First-principles data

[BLYP] monoclinic GeSiO4 (space group No. 9), +2% biaxial strain in (100), no Poisson relaxation (remark: doubtful): hole effective mass (harmonic mean over directions) = 7.877 m0
[r2SCAN+rVV10] rhombohedral AlGa5N6 (space group No. 146): hole effective mass (harmonic mean over directions) = 0.494 m0
[PBEsol] tetragonal ZrSiO4 (space group No. 141), +1.5% strain along [001], no Poisson relaxation (remark: doubtful: the differences between the cells may be largely numerical noise or rounding): hole effective mass (harmonic mean over directions) = 2.232 m0
[r2SCAN] monoclinic SnZrGe4Si2O16 (space group No. 8): hole effective mass (harmonic mean over directions) = 1.483 m0
[PBE+D3(BJ)] tetragonal Nb2Bi2PbO9: hole effective mass (harmonic mean over directions) = 0.851 m0
[PBE] In3Ga2BN6 (space group P3m1), at 7.5 GPa (remark: doubtful: the gap is so narrow that the bands may be inverted): hole effective mass (harmonic mean over directions) = 0.229 m0
[BLYP] calcite-type AlBO3 (space group R-3c): hole effective mass (harmonic mean over directions) = 1.341 m0
[MS2] PbMg5S3Se3 (space group Cm), at 2 GPa (remark: doubtful): hole effective mass (harmonic mean over directions) = 1.242 m0
[PBEsol] GeBiSbTe4, 2D sheet: hole effective mass (harmonic mean over directions) = 0.377 m0
[PBE] monoclinic ZrHfO4 (space group No. 7) (remark: doubtful): hole effective mass (harmonic mean over directions) = 2.573 m0
[PBE] orthorhombic CuAgS (space group No. 62), ε_[010] = +1%, uniaxial: hole effective mass (harmonic mean over directions) = 0.527 m0, total energy per atom referenced to zero strain = 0.455 meV per atom, longitudinal stress in uniaxial tension (+) or compression (−) = 0.864 GPa
[r2SCAN] rhombohedral HfAl2CaO6 (space group No. 155): hole effective mass (harmonic mean over directions) = 0.961 m0